Crystal, Symmetry, System, Theory, Remark, Result
C14 SrMg2, P63/mmc, r2SCAN structure, r²SCAN, -, "ρ₀λ product along a (constant mean free path approximation) 19.7 ×10⁻¹⁶ Ω m²; product of bulk resistivity and electron mean free path for current along c, with constant mean free path 21.8 ×10⁻¹⁶ Ω m²; resistivity × mean free path (constant MFP, based on direction-averaged conductivity) 20.4 ×10⁻¹⁶ Ω m²"
B2 LiHg, -, r2SCAN structure, HSE06, -, ρ₀λ product (constant mean free path approximation) 9.13 ×10⁻¹⁶ Ω m²
scandium monogermanide, "Cmcm, orthorhombic", "r2SCAN structure, axes c < a < b", r²SCAN, -, "ρ₀λ product along a (constant mean free path approximation) 50.4 ×10⁻¹⁶ Ω m²; ρ₀λ product along b (constant mean free path approximation) 29.5 ×10⁻¹⁶ Ω m²; product of bulk resistivity and electron mean free path for current along c, with constant mean free path 7.39 ×10⁻¹⁶ Ω m²; resistivity × mean free path (constant MFP, based on direction-averaged conductivity) 15.9 ×10⁻¹⁶ Ω m²"
Ti₆Si₂B, "P-62m, hexagonal", r2SCAN structure, LAK, -, "ρ₀λ product along a (constant mean free path approximation) 44.7 ×10⁻¹⁶ Ω m²; product of bulk resistivity and electron mean free path for current along c, with constant mean free path 7.88 ×10⁻¹⁶ Ω m²; resistivity × mean free path (constant MFP, based on direction-averaged conductivity) 17.5 ×10⁻¹⁶ Ω m²"
Rh5B4, P63/mmc, r2SCAN structure, r²SCAN, -, "ρ₀λ product along a (constant mean free path approximation) 16.4 ×10⁻¹⁶ Ω m²; product of bulk resistivity and electron mean free path for current along c, with constant mean free path 14.5 ×10⁻¹⁶ Ω m²; resistivity × mean free path (constant MFP, based on direction-averaged conductivity) 15.7 ×10⁻¹⁶ Ω m²"
Y₂Ni₃Si₅, "Ibam, orthorhombic", "r2SCAN structure, axes c < a < b", r2SCAN with spin–orbit coupling, -, "ρ₀λ product along a (constant mean free path approximation) 35.8 ×10⁻¹⁶ Ω m²; ρ₀λ product along b (constant mean free path approximation) 22.1 ×10⁻¹⁶ Ω m²; product of bulk resistivity and electron mean free path for current along c, with constant mean free path 19.3 ×10⁻¹⁶ Ω m²; resistivity × mean free path (constant MFP, based on direction-averaged conductivity) 24.0 ×10⁻¹⁶ Ω m²"
YNi₂Si₂, "I4/mmm, tetragonal", -, r2SCAN with spin–orbit coupling, not checked against measurements, "ρ₀λ product along a (constant mean free path approximation) 11.7 ×10⁻¹⁶ Ω m²; product of bulk resistivity and electron mean free path for current along c, with constant mean free path 8.50 ×10⁻¹⁶ Ω m²; direction-averaged ρ₀λ product (constant mean free path approximation) 10.4 ×10⁻¹⁶ Ω m²"
silver(II) oxide, "P4₂/mmc, tetragonal", r2SCAN structure, r2SCAN with spin–orbit coupling, -, "ρ₀λ product along a (constant mean free path approximation) 22.3 ×10⁻¹⁶ Ω m²; product of bulk resistivity and electron mean free path for current along c, with constant mean free path 12.7 ×10⁻¹⁶ Ω m²; resistivity × mean free path (constant MFP, based on direction-averaged conductivity) 17.8 ×10⁻¹⁶ Ω m²"
Sr₂Rh₅B₄, "Fmmm, orthorhombic", "r2SCAN structure, axes a < b < c", PBEsol, -, "ρ₀λ product along a (constant mean free path approximation) 17.6 ×10⁻¹⁶ Ω m²; ρ₀λ product along b (constant mean free path approximation) 20.3 ×10⁻¹⁶ Ω m²; product of bulk resistivity and electron mean free path for current along c, with constant mean free path 19.9 ×10⁻¹⁶ Ω m²; resistivity × mean free path (constant MFP, based on direction-averaged conductivity) 19.2 ×10⁻¹⁶ Ω m²"
Heusler Ni₂ScAl, -, -, r²SCAN, not checked against measurements, ρ₀λ product (constant mean free path approximation) 8.97 ×10⁻¹⁶ Ω m²
Td-tantalum iridium telluride, -, "r2SCAN structure, axes a < b < c", HSE06, "without dispersion, so weakly bound layers or chains may lie too far apart; its Fermi surface is small, so slight doping could change this greatly; this method found a gap on its coarse mesh, which may be false", "ρ₀λ product along a (constant mean free path approximation) 81.9 ×10⁻¹⁶ Ω m²; ρ₀λ product along b (constant mean free path approximation) 4480 ×10⁻¹⁶ Ω m²; product of bulk resistivity and electron mean free path for current along c, with constant mean free path 2750 ×10⁻¹⁶ Ω m²; resistivity × mean free path (constant MFP, based on direction-averaged conductivity) 234 ×10⁻¹⁶ Ω m²"
Li₂MgPb, "Fm-3m, cubic", r2SCAN structure, PBEsol, -, ρ₀λ product (constant mean free path approximation) 17.8 ×10⁻¹⁶ Ω m²
LuPdAl, P-62m, -, LAK, not checked against measurements; the lattice has imaginary phonons at 295 K in one or more functionals, "ρ₀λ product along a (constant mean free path approximation) 17.0 ×10⁻¹⁶ Ω m²; product of bulk resistivity and electron mean free path for current along c, with constant mean free path 7.68 ×10⁻¹⁶ Ω m²; direction-averaged ρ₀λ product (constant mean free path approximation) 12.1 ×10⁻¹⁶ Ω m²"
tetra-auricupride (CuAu), -, -, r²SCAN, not checked against measurements; the lattice has imaginary phonons at 295 K in one or more functionals, "ρ₀λ product along a (constant mean free path approximation) 7.57 ×10⁻¹⁶ Ω m²; product of bulk resistivity and electron mean free path for current along c, with constant mean free path 8.88 ×10⁻¹⁶ Ω m²; direction-averaged ρ₀λ product (constant mean free path approximation) 7.96 ×10⁻¹⁶ Ω m²"
SrPtGe, "P2₁3, cubic", r2SCAN structure, PBEsol, -, ρ₀λ product (constant mean free path approximation) 41.4 ×10⁻¹⁶ Ω m²
BaMg₂Si₂, "I4/mmm, tetragonal", r2SCAN structure, r²SCAN, -, "ρ₀λ product along a (constant mean free path approximation) 59.2 ×10⁻¹⁶ Ω m²; product of bulk resistivity and electron mean free path for current along c, with constant mean free path 78.3 ×10⁻¹⁶ Ω m²; resistivity × mean free path (constant MFP, based on direction-averaged conductivity) 64.4 ×10⁻¹⁶ Ω m²"